{"formula": "TiSnO4", "sg": "I41md", "xc": "hybrid DFT (HSE06)", "calculated least direct gap [eV]": 3.44, "calculated band gap with spin-orbit coupling [eV]": 3.44}
{"formula": "face-centered cubic rhodium", "case": "non-spin-polarized", "xc": "DFT (r2SCAN)", "density [g/cm³]": 12.45, "cohesive energy [eV/atom]": 5.42, "states at Fermi level [per eV per atom]": 1.244, "measured": "Rh (Fm-3m): cohesive energy = 138 kcal/mol (298 K); Rh (fcc, Fm-3m): density = 12.44 g/cm³ (293 K)"}
{"formula": "Ra3WN4", "sg": "Pbca", "xc": "DFT (r2SCAN)", "calculated band gap [eV]": 2.0}
{"formula": "Mg4Al3Cr4AsS16 (11-1)", "sg": "P2/m", "xc": "DFT (r2SCAN)", "remark": "may be polar", "surface energy [J/m2]": 0.8}
{"formula": "CuAl5Te8 (001)", "sg": "P-42m", "xc": "HSE06, as a correction to r²SCAN+rVV10", "ionisation energy by HSE06 [eV]": 5.34, "electron affinity by HSE06 at the most stable face [eV]": 3.82}
{"formula": "YNiSb", "sg": "F-43m", "xc": "DFT (r2SCAN)", "remark": "another defect is cheaper", "energy of the cheapest swap of two unlike atoms [eV]": 7.10}
{"formula": "1H-CaAlSi (10-11)", "xc": "DFT (r2SCAN)", "adsorption energy of whole H2 in r2SCAN [eV]": -0.10}
{"formula": "MnFeAl12", "sg": "Amm2", "case": "(111) surface", "xc": "DFT (r2SCAN)", "remark": "on the first side of (111), N next to Al, H to Mn", "barrier to splitting adsorbed NH3 in r2SCAN [eV]": 0.93, "energy of NH3's fragments side by side in r2SCAN [eV]": -1.68, "transition-state energy for splitting NH3 in r2SCAN [eV]": -0.114}
{"formula": "Ba3(BO3)As", "sg": "P63/mmc", "xc": "HSEsol", "calculated band gap [eV]": 2.1}
{"formula": "spinel manganese chromite", "xc": "DFT (r2SCAN)", "lead of the lowest order, collinear or not, over parallel spins [meV per magnetic atom]": 48}
{"formula": "CuC3N3H4Br", "sg": "P-1", "xc": "r²SCAN+D4", "bulk modulus [GPa]": 24}
{"formula": "Sr2MoO5", "sg": "Pnma", "xc": "G₀W₀@r²SCAN", "calculated band gap by G0W0 [eV]": 4.02}
{"formula": "AsS2", "sg": "P21", "case": "indium on the arsenic site (InAs)", "xc": "the study of a defect (r²SCAN+rVV10, against HSE06's band edges)", "defect's formation energy in mid-gap, under the growth that favours it [eV]": 1.07}
{"formula": "zeta-niobium pentoxide (001)", "xc": "DFT (r2SCAN)", "surface energy [J/m2]": 0.9}
{"formula": "TlMoF4", "sg": "C2/c", "xc": "r²SCAN+U", "density [g/cm³]": 6.33, "energy above competing phases [meV/atom]": -13}
{"formula": "Co3GaN", "sg": "Pm-3m", "case": "(100) surface", "xc": "DFT (r2SCAN)", "adsorption energy of H by r2SCAN [eV]": -0.34, "adsorption energy of S by r2SCAN [eV]": -1.931, "adsorption energy of H less that of S by r2SCAN [eV]": 1.60}
{"formula": "MgSnAsP", "sg": "I212121", "xc": "a fit to the RPA's screening (on r²SCAN's bands)", "inverse range of the screening [Å⁻¹]": 1.15}
{"formula": "GdCrB4", "sg": "Pbam", "case": "hydrogen interstitial (H_i)", "xc": "DFT (r2SCAN)", "binding energy of one added H atom [eV]": -0.91, "volume that one added H atom takes up [Å³]": 1.6, "change of the cell's net moment with one H atom added [μB]": 0.07}
{"formula": "Hf2CuGe2 (211)", "sg": "P4/mbm", "xc": "the study of adsorption in HSE06+D4 (starting from r²SCAN's structures)", "adsorption energy of H by HSE06+D4 [eV]": -1.171, "adsorption energy of CO by HSE06+D4 [eV]": -2.22, "adsorption energy of H less that of CO by HSE06+D4 [eV]": 1.05}
{"formula": "anhydrite III (calcium sulfate)", "sg": "P6222", "xc": "hybrid DFT (HSE06)", "calculated band gap [eV]": 7.6}
{"formula": "PZT 50/50", "sg": "I4mm", "xc": "DFT (r2SCAN)", "density [g/cm³]": 7.94, "energy above competing phases [meV/atom]": 31, "cohesive energy [eV/atom]": 5.92}
{"formula": "LaSiTe3", "sg": "P21/c", "xc": "r²SCAN+rVV10", "volume [Å³/atom]": 32}
{"formula": "Na2InAlTe4", "sg": "I-4", "xc": "r²SCAN+rVV10", "calculated band gap [eV]": 2.2}
{"formula": "Hf2Ta2C3", "sg": "C2/m", "case": "sulfur interstitial (S_i)", "xc": "DFT (r2SCAN)", "change of the cell's net moment with one S atom added [μB]": 0.00}